crystal & system & method & remark & energy of the highest occupied state of the initial slab, referenced to vacuum [eV] & lowest unoccupied level of the slab relative to the vacuum level before reaction [eV] \\
\hline
slab of Si(110) whose top-layer atoms are each capped with one F & etch step (*Si)SiF3 + *Si-F → *Si-*Si + SiF4(g) (SiF4 leaving, with a neighbour's F; once the site has reacted with 2 F2), 1.25 nm² cell & r²SCAN+rVV10 & its k-points omit Γ, so the gap may be too wide & -7.05 & -5.03 \\